Formula  Space group  System  experiment  Functional  Remark  Result
Hf₂C (11-20)  R-3m, #166  6.5 Å thick film  -  MACE-MPA-0 (machine-learned potential)  -  γ_surf 2.32 J m⁻²
Ca6Mg5Al  C2/m  -  -  DFT (r2SCAN)  -  cell length a 9.629 Å; unit-cell edge length b 16.61 Å; lattice parameter c 5.532 Å
Mg8Ag2In  Imm2  (010) surface, 21.3 Å film  -  r2SCAN+D3(BJ)  -  γ_surf 0.96 J m⁻²
Ta₈W (100)  I4/mmm, #139  19.6 Å thick film  -  EAM (force field)  -  γ_surf 2.38 J m⁻²
Zr2CoNi  P21/m  (100) surface, 9.8 Å film  -  vdW-DF3-opt1  -  E_vac − EF 3.84 eV
Ca₃NiAl₃Si₂ (10-10)  P-62m, #189  5.9 Å thick film  -  r2SCAN+rVV10  -  N(E) within ~0.2 eV of EF 1.014 states/eV per atom
Sb₄STe₅  Cm, #8  2D form, 1 ML  -  HSEsol  doubtful  ionisation energy 5.18 eV
CsPbCl₂Br  Cmmm, #65  substitutional Tl impurity at the Pb site, site fraction 1/6  -  PBEsol+D3(BJ)  doubtful: it includes the strain energy of another functional's geometry  ΔE_sub 1.12 eV
NbWSSe₃  Pmn2₁, #31  2D form, 4-layer slab  -  optB88-vdW  doubtful  E_vac − EF 5.79 eV
KCuO₂ (potassium cuprate(III))  Cmcm, #63  (100) face, 11.2 Å thick film  -  DFT (r2SCAN)  -  EA 3.39 eV
PuB₂C  R-3m, #166  -  -  BEEF-vdW  -  N(E) within ~0.4 eV of EF 1.242 states/eV per atom; spin polarisation near the Fermi level 81.11 %; highest spin magnetic moment among all atomic sites 4.851 Bohr magnetons
fluorite-type platinum dialuminide  Fm-3m, #225  substitutional Cr impurity at the Al site, site fraction 1/16  -  r2SCAN+rVV10  -  N(E) within ~0.4 eV of EF 0.376 states/eV per atom; spin polarisation near the Fermi level 0.67 %; net spin magnetic moment per cell 3.601 Bohr magnetons; highest spin magnetic moment among all atomic sites 3.443 Bohr magnetons
Nb₃TiC₂Ge₂ (11-20)  P3m1, #156  4.7 Å thick film  -  DFT (PBEsol)  -  N(E) within ~0.2 eV of EF 0.485 states/eV per atom
Hf2Zr2NbN5  I4mm  (110) surface, 4.5 Å film  -  DFT (r2SCAN)  -  N(E) within ~0.2 eV of EF 0.449 states/eV per atom
CsClF6  R-3m  -  -  PET-MAD-S 1.6 (machine-learned potential)  -  E_f -1.31 eV/atom
K2PbSSe  P-1  neutral S vacancy, 30-atom cell  -  hybrid DFT (HSE06)  -  calculated largest Eg near the Fermi energy 1.069 eV; calculated energy gap between occupied and unoccupied states 1.069 eV
PtBr₂I₂  Cmmm, #65  -  -  HSE06+D3  -  calculated largest Eg near the Fermi energy 1.181 eV; calculated energy gap between occupied and unoccupied states 1.181 eV
LaAg₂Sn (11-20)  P6₃/mmc, #194  11.9 Å thick film  -  hybrid DFT (HSE06)  -  calculated band gap 0.00 eV
monoclinic scandium oxyfluoride (010)  P2₁/c, #14  5.1 Å thick film  -  DFT (LDA)  -  ionisation energy 4.19 eV
Mg7CuSi4  Cm  middle pair  -  DFT (LDA)  doubtful: it includes the strain energy of another functional's geometry  E_int of the pair (< 0 for attraction) 0.738 eV
Ta3V2C5  -  (100) film, about 9 Å thick ({211} on the underlying cubic axes), with W for the outermost Ta  -  DFT (r2SCAN)  -  N(E) within ~0.2 eV of EF 0.395 states/eV per atom
CuAu-type NbIr  -  substitutional Hf impurity at the Nb site, site fraction 1/16  -  DFT (PBEsol)  -  ΔE_sub -0.48 eV
BaLa₅S₈  I-4, #82  neutral Ba antisite on the La site (site 1 of 2), 28 atoms per supercell  -  DFT (r2SCAN)  -  mean outward displacement of first-shell atoms from the defect site 0.102 Å; maximum atomic displacement in the host lattice 0.121 Å
MoIr₃  P6₃/mmc, #194  -  -  PBEsol+DMFT  -  largest paramagnetic-state d-shell local moment at long times 0.110 Bohr magnetons; highest instantaneous on-site magnetic moment of the d electrons 1.753 Bohr magnetons
Sr₂La₂CoTe₂O₁₂  R-3, #148  -  -  hybrid DFT (HSE06)  -  E_f -2.31 eV/atom
RuRh2Pd  P4/mmm  -  -  DFT (r2SCAN)  -  N(E) within ~0.4 eV of EF 1.103 states/eV per atom
MoTe₂ (molybdenum ditelluride)  P-6m2, #187  neutral Mo antisite on the Te site (site 2 of 4), 48 atoms per supercell  -  rVV10  doubtful  net spin magnetic moment per cell 0.089 Bohr magnetons; highest spin magnetic moment among all atomic sites 0.031 Bohr magnetons
wurtzite aluminum arsenide (11-20)  P6₃mc, #186  14.0 Å thick film  AlAs (F-43m): electron affinity = 3.5 eV (approximate value)  HSE06@PBE  -  EA 3.62 eV
Ru₅Co (10-10)  R32, #155  5.3 Å thick film  -  DFT (PBEsol)  doubtful  E_vac − EF 4.61 eV
Ag₂GeSTe₂  Cmc2₁, #36  -  -  OFR2  doubtful: the gap is so narrow that the bands may be crossed or inverted  calculated band gap 0.09 eV
Ga₇AlSe₅S₃  P3m1, #156  neutral S antisite on the Se site (site 5 of 5), relative to the pure elements, supercell of 48 atoms  -  PET-OMat-S+D3(BJ) (machine-learned potential)  -  E_f -0.36 eV
Ba₂Pt₆GeAs (11-20)  R-3m, #166  10.0 Å thick film  -  DFT (r2SCAN)  -  γ_surf 0.89 J m⁻²